First-principles data

Within TASK on r2SCAN+rVV10 geometries, a short-circuited Mo(110)/Hf0.5Zr0.5O2(001)/Mo(110) capacitor with a polar Pca2_1 film (8 cation planes thick, ordered alloy, bcc Mo strained to fit the film, abrupt single-domain model, polarization counted from cubic fluorite, with 1/6 O removed for each outermost cation at its top interface) (remark: not checked against measurements; such voltages were far off in lab checks, mostly with the wrong sign) is found to have a (φn^top − φn^bottom)/e at zero displacement field of 0.06 V.